Computed values

GaGe₃Te [R-3m, No. 166] by r²SCAN+D4 -> smallest energy separation to the next band among states near the valence band maximum 0.00 eV, effective hole mass m_h* along the direction of smallest mass 0.14 m₀, largest principal effective mass of holes 0.68 m₀, vertical energy spacing from the valence band edge to the next band below 0.08 eV, average effective mass of the heavier carrier 0.30 m₀, electron vs. hole anisotropy contrast 48.4
GaTeI [Pnnm, No. 58] by r²SCAN+D4 -> smallest energy separation to the next band among states near the valence band maximum 0.00 eV, effective hole mass m_h* along the direction of smallest mass 0.36 m₀, vertical energy spacing from the valence band edge to the next band below 0.00 eV, average in-plane hole effective mass 0.58 m₀, absolute CBM offset between spin channels 0.00 eV, depth of the highest opposite-spin valence state below the valence band maximum 0.00 eV